r2SCAN+rVV10 run on HCl adsorbed on the Ir(111)(2×2)-O surface with O in fcc hollows at 1/4 ML, coverage 0.98 × 10¹⁴ cm⁻², molecular state (remark: at best metastable, as a reacted form is lower in r2SCAN+rVV10) finished: shortest interfacial Cl-Ir bond, adsorbate Cl to substrate Ir = 2.54 Å, shortest hydrogen bond donated by the adsorbate's Cl-H group, H···O distance = 2.00 Å, largest adsorption-induced change in Cl-H bond length = 0.030 Å